Computed values

At the PBEsol+DMFT at 600 K level, ZnMnTi2O6 [R3] shows a magnetic-ion character at the poorer band edge in DMFT, set to 0 if gapless or if a wide band determines the gap of 0.0 % and a DMFT lasting moment m averaged over the Mn sites of 4.8 Bohr magnetons.

According to PBEsol+DMFT at 600 K, tetragonal CrTbO4 [I41/a] (double counting: following, kelvin: 600) (remark: 4f levels left out) has a magnetic-ion character at the poorer band edge in DMFT, set to 0 if gapless or if a wide band determines the gap of 0.0 %.